Calculated properties

## low-density a-InGaZnO4 model with ρ = 4.75 g·cm⁻³, O atom (bonded to 2 In, 1 Ga and 1 Zn at 1.91 to 2.39 Å), defect-free, melt-quenched sample 5
r2SCAN with semicore states results
remark: such values missed their lab check; a learned potential made the glass
C_Q(¹⁷O): -2.83 MHz

## NHN* → N2* + H* on Ni(111)
RPBE//rev-vdW-DF2 results
activation energy from the adsorbed reactant: 0.84 eV